Calculated properties

trigonal Ti3NbAu2C2 (space group P3m1) by r2SCAN meta-GGA -> unscreened plasma energy of free electrons 2.98 eV, least unscreened plasma energy over polarisations 2.65 eV, lowest plasmon 13.34 eV, plasmonic quality −ε1/ε2 at 633 nm 0.01, sunlight absorbed by an opaque piece 42 %, daylight through a 10 nm film 26 %
tetragonal SrAgSi (space group I-4m2) by r2SCAN meta-GGA -> unscreened plasma energy of free electrons 2.88 eV, least unscreened plasma energy over polarisations 2.66 eV, lowest plasmon 4.83 eV, width of clear window above plasmon 0.00 eV, plasmonic quality −ε1/ε2 at 633 nm 0.14, sunlight absorbed by an opaque piece 48 %
hexagonal Au2Al2Sn (space group P6_3/mmc) by r2SCAN meta-GGA -> unscreened plasma energy of free electrons 6.11 eV, least unscreened plasma energy over polarisations 3.89 eV, plasmonic quality −ε1/ε2 at 633 nm 0.17, sunlight absorbed by an opaque piece 31 %, daylight through a 10 nm film 14 %, mean interband ε2 from 800 to 2500 nm 34
Mg3In2Bi (space group P4/mmm) by r2SCAN meta-GGA -> unscreened plasma energy of free electrons 8.31 eV, least unscreened plasma energy over polarisations 6.65 eV, lowest plasmon 11.80 eV, plasmonic quality −ε1/ε2 at 633 nm 0.57, sunlight absorbed by an opaque piece 18 %, daylight through a 10 nm film 13 %
tetragonal SrAuGa3 (space group I4mm) by r2SCAN meta-GGA -> unscreened plasma energy of free electrons 5.93 eV, least unscreened plasma energy over polarisations 5.37 eV, lowest plasmon 12.68 eV, plasmonic quality −ε1/ε2 at 633 nm 0.87, sunlight absorbed by an opaque piece 35 %, daylight through a 10 nm film 33 %
orthorhombic NiIr3 (space group Imm2) by r2SCAN meta-GGA -> unscreened plasma energy of free electrons 5.89 eV, least unscreened plasma energy over polarisations 4.79 eV, plasmonic quality −ε1/ε2 at 633 nm 0.29, sunlight absorbed by an opaque piece 28 %, daylight through a 10 nm film 11 %, width of hyperbolic range 0.00 eV
tetragonal BaPdAuIn2 (space group P4/nmm) by r2SCAN meta-GGA -> unscreened plasma energy of free electrons 4.39 eV, least unscreened plasma energy over polarisations 3.17 eV, lowest plasmon 9.98 eV, plasmonic quality −ε1/ε2 at 633 nm 0.92, sunlight absorbed by an opaque piece 34 %, daylight through a 10 nm film 38 %
orthorhombic SrLaPdAg (space group Amm2) by r2SCAN meta-GGA -> unscreened plasma energy of free electrons 3.81 eV, least unscreened plasma energy over polarisations 3.44 eV, lowest plasmon 8.59 eV, plasmonic quality −ε1/ε2 at 633 nm 0.20, sunlight absorbed by an opaque piece 44 %, daylight through a 10 nm film 36 %
tetragonal ScTiRh4Al2 (space group P4/mmm) by r2SCAN meta-GGA -> unscreened plasma energy of free electrons 3.58 eV, lowest plasmon 16.06 eV, sunlight absorbed by an opaque piece 51 %, daylight through a 10 nm film 33 %, width of hyperbolic range 0.00 eV, mean interband ε2 from 800 to 2500 nm 19
monoclinic Ti6WGa5 (space group C2/m) by r2SCAN meta-GGA -> unscreened plasma energy of free electrons 2.50 eV, least unscreened plasma energy over polarisations 2.23 eV, lowest plasmon 17.27 eV, sunlight absorbed by an opaque piece 44 %, daylight through a 10 nm film 20 %, width of hyperbolic range 0.00 eV
tetragonal CePtAl5 (space group P4/mmm) by r2SCAN meta-GGA -> unscreened plasma energy of free electrons 3.47 eV, least unscreened plasma energy over polarisations 1.30 eV, lowest plasmon 15.80 eV, plasmonic quality −ε1/ε2 at 633 nm 0.04, sunlight absorbed by an opaque piece 44 %, daylight through a 10 nm film 25 %
ScPt2Sn (space group Cmcm) by r2SCAN meta-GGA -> unscreened plasma energy of free electrons 3.97 eV, least unscreened plasma energy over polarisations 3.01 eV, lowest plasmon 11.79 eV, sunlight absorbed by an opaque piece 45 %, daylight through a 10 nm film 27 %, width of hyperbolic range 0.00 eV